monoclinic Hg4SiSe6 in #9 was studied in r2SCAN+rVV10, where its calculated Kane energy of the transition across the least direct gap equals 1.92 eV.
orthorhombic Pd2PtTl3 in #66 was studied in DFT-r2SCAN, where its formation energy equals -0.23 eV per atom.
Within DD-RSH-CAM with spin-orbit coupling, tetragonal LiAgBr2 in #122 is found to have a calculated band gap of 5.47 eV.
Within DFT-PBEsol, tetragonal ordered Ga0.125Al0.875 in #123 is found to have a rise of pressure for each kelvin at fixed volume and 300 K by PBEsol of 5.12 MPa/K.